First-principles data

* Ba2Ca(PO4)2 (space group C2/m): r²SCAN EFG V_zz (Ba) 8.55 ×10²¹ V/m², electric field gradient asymmetry η at the barium nucleus 0.85, Ba quadrupolar coupling magnitude 48.8 MHz, highest nuclear quadrupole resonance frequency of barium 27.2 MHz, EFG V_zz (Ca) 12.2 ×10²¹ V/m², electric field gradient asymmetry η at the calcium nucleus 0.22
* BaLaRh2N2 (space group P-4m2): r²SCAN Ba 5p electron count per atom (filled states) 5.9, occupied Ba 5p band centre relative to E_F -13.19 eV, La 5d electron count per atom (filled states) 1.7, occupied La 5d band centre relative to E_F -2.74 eV, La 4f electron count per atom (filled states) 0.2, occupied La 4f band centre relative to E_F -2.10 eV